| Crystal | Space group | Case | Theory | Remark | Enthalpy of formation [eV per atom] |
|---|---|---|---|---|---|
| NbTiN₂ | R3m, No. 160 | - | r2SCAN+rVV10 | doubtful: it includes the strain energy of another functional's geometry | -1.35 |
| ScB₄As₅ | R3m, No. 160 | - | PET-OMat-S (machine-learned potential) | - | -0.03 |
| Ni₃Cu₃Al₂ | Pmm2, No. 25 | - | DFT-PBEsol | - | -0.33 |
| PbCdS₂ | P4/mmm, No. 123 | - | PET-OMAD-S (machine-learned potential) | - | -0.48 |
| Mg3CdZn4Se8 | Pm | - | MACE-MPA-0 (machine-learned potential) | - | -0.90 |
| DyMn6Sn4Ge2 | P6/mmm | - | DFT-PBE | - | -0.21 |
| AlBNP | P3m1, No. 156 | - | DFT-PBEsol | - | -0.82 |
| BaSn₃O₄ | Cm, No. 8 | - | SevenNet-0 (machine-learned potential) | doubtful: it includes the strain energy of another functional's geometry | -1.50 |
| cubic perovskite calcium ruthenium trioxide | - | - | DFT-PBE | - | -1.70 |
| Sr₂BiTaO₆ | P2₁/c, No. 14 | - | MACE-MPA-0 (machine-learned potential) | - | -2.61 |
| Zn₃CSe | Pmmm, No. 47 | - | rSCAN | doubtful: it includes the strain energy of another functional's geometry | 0.18 |
| WMoO6 | Cmcm | Cmcm order with 100% unlike pairs | DFT (r2SCAN) | doubtful: it includes the strain energy of another functional's geometry | -2.16 |
| ordered Hf₀.₅Ti₀.₅Ge | P2₁/m, No. 11 | - | PET-MAD-S 1.6 (machine-learned potential) | - | -0.64 |
| HfPt₂SeTe₅ | P3m1, No. 156 | - | DFT (LDA) | doubtful: it includes the strain energy of another functional's geometry | -0.57 |
| Bi₅SbS₆ | P3m1, No. 156 | - | DFT (LDA) | - | -0.30 |
| Ba₂CaSnH₈ | P4mm, No. 99 | - | PBE+D3(BJ) | - | -0.36 |